a MgScNi(101) slab (P4/mmm, tetragonal) (9.1 Å thick film) was studied in DFT-r2SCAN, where its E_vac − E_F equals 3.6 eV.